Computed values

A surface Si atom (bonded to 3 Si, and to Al of the adsorbate; 0.1 Å below the adsorbate-free surface's top heavy atom; one of 2 alike) beside reacted AlHMe2 (split into CH4Al (on Si) and CH3 (on Si)) on bare Si(100), with buckled dimers (p(2×2)) (coverage 0.85 per nm²) was studied in PBEsol ΔSCF on r2SCAN+rVV10 geometries (remark: its lab check passed, but had no case like this; other products may be lower), where its Si 2p3/2 binding energy (referenced to the vacuum level of the adsorbate-free surface, calibrated to one measured line) equals 104.13 eV and its Si 2p3/2 CLS relative to the substrate component equals -0.21 eV.
Within PBEsol ΔSCF on r2SCAN+rVV10 geometries, a Si atom (bonded to H and 3 C) of intact adsorbed SiHMe3 on dried amorphous SiO$_{2}$ surface with strained, exposed Si and a free OH density of 1.4 nm⁻² (coverage = 0.69/nm2) (remark: its lab check passed, but had no case like this; one small patch, and a learned potential made the glass; the surface is metastable, as it has a lower form; at best metastable, as a reacted form is lower) is found to have a Si 2p3/2 binding energy (referenced to the vacuum level of the adsorbate-free surface, calibrated to one measured line) of 107.00 eV and a Si 2p3/2 CLS relative to the substrate component of -1.57 eV.